With TASK, we obtain for a Si vacancy with added H near the interface of SiO2 on the polar faces of 4H-SiC (depth 3.2 Å in the 4H-SiC, SiO$_{2}$ on Si-face (0001), interface 1) (remark: one site in one model; the defect moves or rebonds away from this site; the same calculation in HSE06 missed its lab check) a (+1/-1) charge transition level above the VBM of 4H-SiC of 0.71 eV.